{"compound": "amorphous SiO2 with 4.1 OH/nm²", "system": "N,N-dimethylaniline adsorbed, 1.45 nm² cell", "method": "transition-state theory on rev-vdW-DF2//r2SCAN+rVV10", "remark": "not checked against measurements; one patch of a glass that a learned potential made; the slab has a lower form", "Arrhenius activation energy of molecular desorption (250 °C) [eV]": 0.90, "log10 of the rate constant of molecular desorption in s⁻¹ (150 °C)": 6.9, "log10 of the rate constant of molecular desorption in s⁻¹ (250 °C)": 8.9, "log10 of the rate constant of molecular desorption in s⁻¹ (350 °C)": 10.3, "log10 of the rate constant of molecular desorption in s⁻¹ (450 °C)": 11.3}
{"compound": "a-Si3N4 slab terminated by NH2 (4.3 nm⁻²) and NH (4.3 nm⁻²)", "system": "Mo(CO)6 adsorbed on a full inhibitor layer of acetic acid (bound by AcOH + NH2* → C2H3O2* + NH3; 4.3 per nm²), 1.16 nm² cell", "method": "transition-state theory on rev-vdW-DF2//r2SCAN+rVV10", "remark": "not checked against measurements; one patch of a glass that a learned potential made; the slab has a lower form; with estimated vibrations", "Arrhenius activation energy of molecular desorption (250 °C) [eV]": 0.39, "log10 of the rate constant of molecular desorption in s⁻¹ (150 °C)": 11.7, "log10 of the rate constant of molecular desorption in s⁻¹ (250 °C)": 12.6}